First-principles data

Within r2SCAN, an Ir_{Lu} center in fergusonite lutetium orthotantalate [C2/c, No. 15] (1-in-4 replacement) is found to have a substitution energy of 10.55 eV. Within r2SCAN, N substituting for O in AgSO4 [I-4] (1 in 16) is found to have a substitution energy of 3.71 eV. Within r2SCAN, a Cl_{O} center (4-fold site) in BaCaRu2O8 (barium calcium ruthenium oxide) [P-1, No. 2] (1-in-24 replacement) is found to have a substitution energy of 0.68 eV. Within r2SCAN, I substituting for Te (next to 2 Cd and 2 Mg) in MgCd2STe2 [Cm] (1 in 12) is found to have a substitution energy of 0.89 eV. A Ge_{In} center in InGa5S6 (indium gallium sulfide) [P3m1, No. 156] (1-in-4 replacement) was studied in rVV10, where its substitution energy equals 1.14 eV. A P_{As} center (site 1 of 2) in In4NAs3 [Amm2, No. 38] (1-in-12 replacement) was studied in r²SCAN+rVV10 (remark: doubtful: it includes the strain energy of another functional's geometry), where its substitution energy equals -0.04 eV. Within rVV10, a S_{N} center (next to 6 W) in W2MoN3 (tungsten molybdenum nitride) [P-6m2, No. 187] (1-in-12 replacement) (remark: doubtful: it includes the strain energy of another functional's geometry) is found to have a substitution energy of 2.19 eV. C substituting for N (site 4 of 4) in YScN2 [Cmmm] (1 in 24) was studied in PBEsol, where its substitution energy equals 4.04 eV. A P_{N} center (next to 2 Fe) in Ac2FeN3 (actinium iron nitride) [Immm, No. 71] (1-in-18 replacement) was studied in MACE-MPA-0 (machine-learned potential), where its substitution energy equals 0.99 eV. A Cd_{In} center (8-fold site) in intermetallic La3Zn8In3 [C2/m, No. 12] (1-in-6 replacement) was studied in r2SCAN, where its substitution energy equals 0.24 eV. Within r2SCAN, a F_{O} center in rutile vanadium(IV) oxide [P4_2/mnm, No. 136] (1-in-16 replacement) (remark: doubtful) is found to have a substitution energy of -1.51 eV. A Cs_{Ba} center in intermetallic BaPtBi [P-6m2, No. 187] (1-in-8 replacement) was studied in PET-MAD-S 1.6 (machine-learned potential), where its substitution energy equals 2.23 eV. Within SOGGA11, a P_{O} center (site 1 of 3) in distrontium stannate (Sr2SnO4) [P4_2/ncm, No. 138] (1-in-16 replacement) (remark: doubtful) is found to have a substitution energy of 5.49 eV. Within SCAN+rVV10, a Li_{Na} center in CsNa2As (cesium sodium arsenide) [Pmmn, No. 59] (1-in-16 replacement) (remark: doubtful: it includes the strain energy of another functional's geometry) is found to have a substitution energy of -0.22 eV. Within r2SCAN, Ni substituting for S in beta-GaS [P63/mmc] (1 in 16) (remark: doubtful: it includes the strain energy of another functional's geometry) is found to have a substitution energy of 3.35 eV. Within r2SCAN, Sb substituting for Ge (next to 4 Pt) in Ti4Pt3NiGe4 [Amm2] (1 in 8) is found to have a substitution energy of 0.86 eV. A Zn_{Co} center in intermetallic HfIrCoIn [F-43m, No. 216] (1-in-8 replacement) was studied in PBEsol (remark: doubtful), where its substitution energy equals 0.31 eV. Cl substituting for S (site 1 of 3) in Pb5SnS3Se3 [Pmm2] (1 in 12) was studied in optPBE-vdW (remark: doubtful: it includes the strain energy of another functional's geometry), where its substitution energy equals -0.59 eV. Sb substituting for Zn in Zn2Ti3O8 [C2/m] (1 in 4) was studied in PBEsol, where its substitution energy equals 1.96 eV. Within N12, an In_{Si} center (5-fold site) in La2Pt4CuSi3 (lanthanum platinum copper silicide) [C222, No. 21] (1-in-9 replacement) (remark: doubtful: it includes the strain energy of another functional's geometry) is found to have a substitution energy of 1.22 eV. Within r²SCAN+SOC, a Pb_{Sb} center in Pd4Sr2P3Sb [P-4m2, No. 115] (1-in-4 replacement) is found to have a substitution energy of 0.60 eV. Within PBEsol, a Cu_{Co} center (site 1 of 2) in intermetallic Mn4RuCo3 [Pmmm, No. 47] (1-in-12 replacement) is found to have a substitution energy of 0.82 eV. Within r²SCAN+SOC, a Sn_{Ga} center (site 5 of 5) in AlGa5AsSb5 [Pm, No. 6] (1-in-20 replacement) (remark: doubtful: it includes the strain energy of another functional's geometry) is found to have a substitution energy of 0.79 eV. Within r²SCAN+D3(BJ), a Mo_{Te} center (site 2 of 5) in Ga7Te10 (gallium telluride) [R32, No. 155] (1-in-20 replacement) is found to have a substitution energy of 4.03 eV. A Ti_{Hf} center (site 1 of 2) in Hf4TaSe10 (hafnium tantalum selenide) [P-1, No. 2] (1-in-8 replacement) was studied in optB86b-vdW (remark: doubtful: it includes the strain energy of another functional's geometry), where its substitution energy equals 0.65 eV. Co substituting for Mn in LaMnAl3 [R-3m] (1 in 7) was studied in PET-OMat-S (machine-learned potential), where its substitution energy equals -0.47 eV. Within r2SCAN, Si substituting for As (site 4 of 4) in GaAl4PAs4 [P1] (1 in 12) (remark: doubtful) is found to have a substitution energy of 2.50 eV. An Al_{In} center in InAgSTe [I2_12_12_1, No. 24] (1-in-8 replacement) was studied in WC (remark: doubtful: it includes the strain energy of another functional's geometry), where its substitution energy equals -0.78 eV. Within PBEsol, Nb substituting for In in rock-salt InAs [Fm-3m] (1 in 16) (remark: doubtful) is found to have a substitution energy of -0.39 eV. Within PBEsol, a W_{Ta} center in TaNbMoP3 (tantalum niobium molybdenum phosphide) [P3m1, No. 156] (1-in-4 replacement) is found to have a substitution energy of 0.89 eV. Within vdW-DF2, a Ga_{Al} center in purple plague (gold dialuminide) (1-in-16 replacement) (remark: doubtful: it includes the strain energy of another functional's geometry) is found to have a substitution energy of 0.77 eV. Within PET-OMat-S (machine-learned potential), Zr substituting for Y in La2Y2Lu2O9 [P-3m1] (1 in 6) is found to have a substitution energy of 0.44 eV.